{"compound": "InAu2Y3", "space_group": "P4/mmm", "system": "-1% biaxial strain in the (100) plane", "method": "MS-B86bl", "electronic density of states near the Fermi level (within about 0.2 eV) [states/eV per atom]": 0.578, "strain-induced change in total energy [meV per atom]": 1.793, "average in-plane normal stress (+ tensile, − compressive) [GPa]": -1.098}
{"compound": "Ba2TiTaO6", "space_group": "Fm-3m", "method": "LDA", "electronic density of states near the Fermi level (within about 0.2 eV) [states/eV per atom]": 0.205}
{"compound": "beta-MoB", "space_group": "Cmcm", "system": "-0.8% biaxial strain in the (001) plane", "method": "HLE17", "electronic density of states near the Fermi level (within about 0.2 eV) [states/eV per atom]": 0.460, "Fermi-surface average of vF [10⁵ m/s]": 5.507}
{"compound": "Pd2B", "space_group": "Pnnm", "system": "+2% uniaxial strain along [001], other dimensions held", "method": "PBEsol+SOC", "electronic density of states near the Fermi level (within about 0.2 eV) [states/eV per atom]": 0.289}
{"compound": "WTa7", "space_group": "Cmmm", "method": "HSE06", "electronic density of states near the Fermi level (within about 0.2 eV) [states/eV per atom]": 0.972}
{"compound": "BaGe2", "space_group": "I41/amd", "system": "on the lattice of BaSi2", "method": "PBEsol", "electronic density of states near the Fermi level (within about 0.2 eV) [states/eV per atom]": 0.317, "direction-averaged ρλ [10⁻¹⁶ Ω m²]": 30.10, "basal-plane resistivity scaling figure of merit (ρ0λ) [10⁻¹⁶ Ω m²]": 26.75}
{"compound": "Ti4C3", "space_group": "R3m", "system": "on the lattice of Mo4C3", "method": "HSE12", "electronic density of states near the Fermi level (within about 0.2 eV) [states/eV per atom]": 0.424}
{"compound": "GaTi3", "space_group": "Pm-3m", "method": "r²SCAN", "electronic density of states near the Fermi level (within about 0.2 eV) [states/eV per atom]": 0.944, "direction-averaged Drude plasma frequency [eV]": 3.474, "direction-averaged ρλ [10⁻¹⁶ Ω m²]": 12.17}
{"compound": "Co2ZrLaGe2", "space_group": "P-3m1", "method": "r²SCAN", "electronic density of states near the Fermi level (within about 0.2 eV) [states/eV per atom]": 0.581}
{"compound": "NiPdSb", "space_group": "F-43m", "system": "on the lattice of AuNiSb", "method": "LDA", "electronic density of states near the Fermi level (within about 0.2 eV) [states/eV per atom]": 0.680, "Fermi-surface average of vF [10⁵ m/s]": 6.317, "largest local spin magnetic moment μ_spin [μB]": 0.000}
{"compound": "B1 TiC", "system": "+2% uniaxial strain along [111], other dimensions held", "method": "LDA", "electronic density of states near the Fermi level (within about 0.2 eV) [states/eV per atom]": 0.157, "Fermi-surface average of vF [10⁵ m/s]": 5.300, "strain-induced change in total energy [meV per atom]": 6.216, "applied uniaxial stress (σ > 0 for tension) [GPa]": 10.29}
{"compound": "AgPdMg2", "space_group": "Fm-3m", "method": "PBEsol", "electronic density of states near the Fermi level (within about 0.2 eV) [states/eV per atom]": 0.327, "Fermi-surface average of vF [10⁵ m/s]": 11.06, "direction-averaged Drude plasma frequency [eV]": 8.148, "direction-averaged ρλ [10⁻¹⁶ Ω m²]": 8.490}
{"compound": "TiZrHf2N4", "space_group": "Cmmm", "method": "r²SCAN", "remark": "doubtful: the k-mesh, or the interpolation on it, may be too coarse", "electronic density of states near the Fermi level (within about 0.2 eV) [states/eV per atom]": 0.380}
{"compound": "Mo4CoNb", "space_group": "Cmmm", "method": "PBEsol", "electronic density of states near the Fermi level (within about 0.2 eV) [states/eV per atom]": 1.035, "DOS spin polarization near EF [%]": 9.32, "Hill shear modulus [GPa]": 91.71, "E_Hill [GPa]": 244.0, "largest local spin magnetic moment μ_spin [μB]": 1.338, "Hill-averaged Poisson ratio": 0.330}
{"compound": "GaIrMg", "space_group": "I4mm", "system": "-1% biaxial strain in the (001) plane", "method": "r²SCAN", "electronic density of states near the Fermi level (within about 0.2 eV) [states/eV per atom]": 0.316, "Fermi-surface average of vF [10⁵ m/s]": 3.292, "strain-induced change in total energy [meV per atom]": 2.086, "average in-plane normal stress (+ tensile, − compressive) [GPa]": -2.280}
{"compound": "Zr4RuCu", "space_group": "P4/mmm", "method": "r²SCAN", "electronic density of states near the Fermi level (within about 0.2 eV) [states/eV per atom]": 0.677, "direction-averaged Drude plasma frequency [eV]": 4.030, "ab-plane unscreened plasma frequency [eV]": 4.548, "free-carrier plasma energy in the c direction [eV]": 2.710, "direction-averaged ρλ [10⁻¹⁶ Ω m²]": 13.96, "basal-plane resistivity scaling figure of merit (ρ0λ) [10⁻¹⁶ Ω m²]": 10.85}
{"compound": "VSi", "space_group": "P213", "method": "PBEsol", "electronic density of states near the Fermi level (within about 0.2 eV) [states/eV per atom]": 0.492}
{"compound": "NbAu", "space_group": "Pmma", "method": "OFR2", "electronic density of states near the Fermi level (within about 0.2 eV) [states/eV per atom]": 0.707, "Fermi-surface average of vF [10⁵ m/s]": 4.599}
{"compound": "MoNbN", "space_group": "P4/nmm", "system": "-1% biaxial strain in the (001) plane", "method": "WC", "electronic density of states near the Fermi level (within about 0.2 eV) [states/eV per atom]": 0.288}
{"compound": "Cu2HfSc2", "space_group": "P-3m1", "system": "on the lattice of Sc2HfIr2", "method": "SCAN", "electronic density of states near the Fermi level (within about 0.2 eV) [states/eV per atom]": 0.950}
{"compound": "Ni4TeS3", "space_group": "Pm", "system": "on the lattice of Be4TeS3", "method": "optB86b-vdW", "electronic density of states near the Fermi level (within about 0.2 eV) [states/eV per atom]": 0.790}
{"compound": "Ga2NiRhLa", "space_group": "I-4m2", "method": "PBEsol", "electronic density of states near the Fermi level (within about 0.2 eV) [states/eV per atom]": 0.666, "Hill shear modulus [GPa]": 41.58, "E_Hill [GPa]": 110.8, "C11 [GPa]": 150.3, "C12 [GPa]": 95.65, "C13 [GPa]": 89.63}
{"compound": "PbSi2Ge3", "space_group": "Imm2", "system": "on the lattice of SnSi2Ge3", "method": "r²SCAN", "electronic density of states near the Fermi level (within about 0.2 eV) [states/eV per atom]": 0.025}
{"compound": "B2 InPd", "system": "+0.75% uniaxial strain along [111]", "method": "LAK", "electronic density of states near the Fermi level (within about 0.2 eV) [states/eV per atom]": 0.328, "Fermi-surface average of vF [10⁵ m/s]": 10.83, "strain-induced change in total energy [meV per atom]": 0.222, "applied uniaxial stress (σ > 0 for tension) [GPa]": 0.816}
{"compound": "NbAl2", "space_group": "P2/m", "method": "PBEsol", "electronic density of states near the Fermi level (within about 0.2 eV) [states/eV per atom]": 0.494, "direction-averaged Drude plasma frequency [eV]": 4.411, "direction-averaged ρλ [10⁻¹⁶ Ω m²]": 13.40}
{"compound": "tetragonal Heusler Rh2FeSb", "method": "PBEsol", "electronic density of states near the Fermi level (within about 0.2 eV) [states/eV per atom]": 0.810, "Fermi-surface average of vF [10⁵ m/s]": 3.000, "DOS spin polarization near EF [%]": -55.76, "largest local spin magnetic moment μ_spin [μB]": 2.871}
{"compound": "Ti2SiC MAX phase", "method": "HSE06", "electronic density of states near the Fermi level (within about 0.2 eV) [states/eV per atom]": 0.281}
{"compound": "Nb2CuSb3", "space_group": "P-4m2", "method": "HSE06", "electronic density of states near the Fermi level (within about 0.2 eV) [states/eV per atom]": 0.389}
{"compound": "Ni3Co", "space_group": "I4/mmm", "measured": "Ni3Co (Fm-3m): ordered moment = 1.9 μB (for Co, neutron diffraction)", "method": "r²SCAN", "electronic density of states near the Fermi level (within about 0.2 eV) [states/eV per atom]": 1.148, "Fermi-surface average of vF [10⁵ m/s]": 2.841, "DOS spin polarization near EF [%]": -76.05, "largest local spin magnetic moment μ_spin [μB]": 1.957}
{"compound": "RuSc2Mg3", "space_group": "P4/mmm", "method": "LDA", "electronic density of states near the Fermi level (within about 0.2 eV) [states/eV per atom]": 0.456}
{"compound": "ZrNbCN", "space_group": "R3m", "method": "r2SCAN+SOC", "electronic density of states near the Fermi level (within about 0.2 eV) [states/eV per atom]": 0.328}
{"compound": "omega-phase Nb", "system": "-1.5% uniaxial strain along [1-100]", "method": "HSE06", "electronic density of states near the Fermi level (within about 0.2 eV) [states/eV per atom]": 0.843, "Fermi-surface average of vF [10⁵ m/s]": 5.333, "strain-induced change in total energy [meV per atom]": 2.961, "applied uniaxial stress (σ > 0 for tension) [GPa]": -3.256}